Calculated properties

| compound | symmetry | case | functional | remark | result |
|---|---|---|---|---|---|
| thortveitite-type In2Si2O7(20-1) slab | - | - | r²SCAN | - | surface formation energy 1.25 J m⁻² |
| CaAg2VO4 | P-1 | - | r2SCAN+U | - | formation energy -2.03 eV/atom |
| BaAs2O6 | P4_132 | - | r²SCAN | - | atomic volume 13.2 Å³/atom |
| Li3GaP2 | Cmce | - | r²SCAN | - | formation energy -0.75 eV/atom |
| SnZr2O6 | P2_1/c | - | r2SCAN+rVV10 | - | formation energy -3.14 eV/atom |
| Ge2WSe7 | P1 | - | r2SCAN+rVV10 | - | computed band gap 1.05 eV |
| Cu3Ti3Sb4 | Cmcm | - | r2SCAN+rVV10 | - | net spin moment 0.00 μB/atom |
| Cs4CNBr3(311) slab | Aem2 | - | r²SCAN | - | surface formation energy 0.16 J m⁻² |
| Cs4WS5 | P21 | - | evGW0 | - | computed band gap 2.53 eV |
| Li3MgFe4As4 | Pmm2 | - | r²SCAN | - | shear modulus 40 GPa; modulus of elasticity in tension 100 GPa |
| TiAlS3 | R32 | spin polarisation off | r2SCAN+rVV10 | - | atomic volume 17.7 Å³/atom |
| Pd2Co3V | Pmmm | - | r²SCAN | - | formation energy -0.03 eV/atom |
| Pd5V | C2/m | - | r²SCAN | - | formation energy -0.20 eV/atom |
| Co2SbTe | P-6m2 | - | r²SCAN | - | ρ_calc 8.34 g/cc; energy above the convex hull of competing phases 114 meV/atom; cohesion energy 3.59 eV/atom; DOS(EF) 0.52 per eV per atom |
| Al4NiCo2 | I4/mmm | - | r²SCAN | not an altermagnet | degree of spin polarisation of a current flowing in the best direction 0.00 %; largest altermagnetic band splitting 0.00 eV; avg. altermagnetic splitting ΔE_avg 0.000 eV |
| Mn2CoGe2 | Pnma | - | r²SCAN | - | maximum local magnetic moment 3.42 μB; μ_0M_s 1.26 T; magnitude of the spin polarisation of the Fermi-level density of states 27 %; E(lowest non-FM order) − E(FM) 53 meV per magnetic atom |
| TcMoTaHf3Ba6O18 | Pm | - | HSE06 | - | computed band gap 1.20 eV |
| ZrGa2NiN4 | Pmn2_1 | - | r²SCAN | - | atomic volume 12.3 Å³/atom |
| ordered Sr0.5Ca0.5GeO3(111) slab | Pmn2_1 | - | r²SCAN | - | surface formation energy 1.05 J m⁻² |
| Al2N | Pc | - | r²SCAN | - | ρ_calc 2.99 g/cc; energy above the convex hull of competing phases 74 meV/atom; cohesion energy 5.00 eV/atom; DOS(EF) 0.12 per eV per atom |
| Al11In6Sc4Mn3O36 | P321 | - | r²SCAN | the magnetic order is undecided | maximum local magnetic moment 3.07 μB; μ_0M_s 0.07 T; E(lowest non-FM order) − E(FM) -178 meV per magnetic atom |
| BeAl2As2Te | P3m1 | - | HSE06 | - | computed direct gap Eg^dir 2.77 eV |
| BiGeS4 | P-3 | - | r2SCAN+rVV10 | - | formation energy -0.30 eV/atom |
| Mo2O5 | P-1 | - | r2SCAN+U | - | atomic volume 15.4 Å³/atom |